DFT results

We ran r²SCAN+U+rVV10 on NiCl2·6H2O in C2/m and found that its avg. Bader vol. (Ni) is 9.2 Å³, its avg. Bader vol. (O) is 16.7 Å³, its avg. Bader vol. (H) is 1.9 Å³ and its avg. Bader vol. (Cl) is 29.3 Å³.
We ran r2SCAN on SrIr2Si2 in P4/nmm and found that its avg. Bader vol. (Sr) is 16.1 Å³, its avg. Bader vol. (Ir) is 24.1 Å³ and its avg. Bader vol. (Si) is 11.9 Å³.
When C1 La3 O2 in No. 70 is calculated with r2SCAN, the avg. Bader vol. (La) is 20.9 Å³, the avg. Bader vol. (C) is 18.8 Å³ and the avg. Bader vol. (O) is 14.6 Å³.
We ran r2SCAN on CsC$_{2}$AsH$_{6}$Se$_{2}$ in No. 15 and found that its avg. Bader vol. (Cs) is 42.4 Å³, its avg. Bader vol. (C) is 13.1 Å³, its avg. Bader vol. (As) is 15.6 Å³, its avg. Bader vol. (H) is 7.3 Å³ and its avg. Bader vol. (Se) is 45.4 Å³.
When Cs2SeBr2Cl4 in I4/mmm is calculated with r²SCAN+rVV10, the avg. Bader vol. (Cs) is 35.8 Å³, the avg. Bader vol. (Se) is 14.2 Å³, the avg. Bader vol. (Br) is 35.4 Å³ and the avg. Bader vol. (Cl) is 30.6 Å³.
We ran r2SCAN on Ba4 P5 Pt5 in No. 63 and found that its avg. Bader vol. (Ba) is 24.0 Å³, its avg. Bader vol. (Pt) is 23.3 Å³ and its avg. Bader vol. (P) is 19.5 Å³.
We ran r²SCAN+rVV10 on Cl12 Ge1 Pb5 in No. 12 and found that its avg. Bader vol. (Pb) is 24.5 Å³, its avg. Bader vol. (Ge) is 17.0 Å³ and its avg. Bader vol. (Cl) is 32.1 Å³.
We ran r2SCAN on Au6 Ga1 Sn2 in No. 12 and found that its avg. Bader vol. (Au) is 22.5 Å³, its avg. Bader vol. (Ga) is 12.6 Å³ and its avg. Bader vol. (Sn) is 22.4 Å³.
We ran r2SCAN on Hf2 O7 Sc2 in No. 12 and found that its avg. Bader vol. (Sc) is 9.2 Å³, its avg. Bader vol. (Hf) is 11.4 Å³ and its avg. Bader vol. (O) is 16.9 Å³.
We ran r2SCAN on grossular (Ca$_{3}$Al$_{2}$Si$_{3}$O$_{12}$) and found that its avg. Bader vol. (Ca) is 10.8 Å³, its avg. Bader vol. (Al) is 3.2 Å³, its avg. Bader vol. (Si) is 2.8 Å³ and its avg. Bader vol. (O) is 13.4 Å³.
When Al6 Cu6 Y1 in No. 71 is calculated with r2SCAN, the avg. Bader vol. (Y) is 15.1 Å³, the avg. Bader vol. (Cu) is 16.5 Å³ and the avg. Bader vol. (Al) is 11.8 Å³.
We ran r2SCAN on C3 Ta2 V2 in No. 12 and found that its avg. Bader vol. (Ta) is 12.9 Å³, its avg. Bader vol. (V) is 9.8 Å³ and its avg. Bader vol. (C) is 11.2 Å³.
When Fe1 O8 P2 Zn1 in No. 11 is calculated with r²SCAN+U, the avg. Bader vol. (Zn) is 8.8 Å³, the avg. Bader vol. (Fe) is 7.7 Å³, the avg. Bader vol. (P) is 2.8 Å³ and the avg. Bader vol. (O) is 14.3 Å³.
When Rb2Mg(TeO3)2 in R-3m is calculated with r2SCAN, the avg. Bader vol. (Rb) is 24.6 Å³, the avg. Bader vol. (Mg) is 5.0 Å³, the avg. Bader vol. (Te) is 18.1 Å³ and the avg. Bader vol. (O) is 17.2 Å³.
When CsPaV2O8 in P-3m1 is calculated with r2SCAN, the avg. Bader vol. (Cs) is 37.3 Å³, the avg. Bader vol. (Pa) is 16.0 Å³, the avg. Bader vol. (V) is 7.9 Å³ and the avg. Bader vol. (O) is 19.1 Å³.
When CuGaTiTe3 in P21/m is calculated with r²SCAN+rVV10, the avg. Bader vol. (Cu) is 14.2 Å³, the avg. Bader vol. (Ga) is 21.3 Å³, the avg. Bader vol. (Ti) is 11.1 Å³ and the avg. Bader vol. (Te) is 33.6 Å³.
When Ga4 Ge2 La3 in No. 12 is calculated with r2SCAN, the avg. Bader vol. (La) is 24.0 Å³, the avg. Bader vol. (Ga) is 22.0 Å³ and the avg. Bader vol. (Ge) is 25.9 Å³.
We ran r²SCAN+rVV10 on Bi1 Li2 Te4 Y1 in No. 10 and found that its avg. Bader vol. (Li) is 4.3 Å³, its avg. Bader vol. (Y) is 16.5 Å³, its avg. Bader vol. (Bi) is 25.5 Å³ and its avg. Bader vol. (Te) is 45.2 Å³.
When Sr2Bi2O5 in Pnma is calculated with r2SCAN, the avg. Bader vol. (Sr) is 17.6 Å³, the avg. Bader vol. (Bi) is 24.2 Å³ and the avg. Bader vol. (O) is 17.4 Å³.
When magnesium scandium sulfide thiospinel is calculated with r2SCAN, the avg. Bader vol. (Mg) is 6.5 Å³, the avg. Bader vol. (Sc) is 10.1 Å³ and the avg. Bader vol. (S) is 31.2 Å³.
We ran r²SCAN+rVV10 on C$_{9}$H$_{14}$O$_{2}$ in No. 4 and found that its avg. Bader vol. (C) is 7.9 Å³, its avg. Bader vol. (H) is 6.3 Å³ and its avg. Bader vol. (O) is 17.0 Å³.
We ran r2SCAN on Pb3Ga10GeO20 in C2/m and found that its avg. Bader vol. (Pb) is 23.0 Å³, its avg. Bader vol. (Ga) is 8.4 Å³, its avg. Bader vol. (Ge) is 6.1 Å³ and its avg. Bader vol. (O) is 14.2 Å³.
We ran r2SCAN on ordered CaGa$_{0.5}$Al$_{0.5}$ in No. 123 and found that its avg. Bader vol. (Ca) is 14.9 Å³, its avg. Bader vol. (Ga) is 34.1 Å³ and its avg. Bader vol. (Al) is 35.8 Å³.
When ordered Ba$_{0.75}$Sr$_{0.25}$Cl$_{2}$ in No. 139 is calculated with r²SCAN+rVV10, the avg. Bader vol. (Ba) is 26.2 Å³, the avg. Bader vol. (Sr) is 19.2 Å³ and the avg. Bader vol. (Cl) is 32.7 Å³.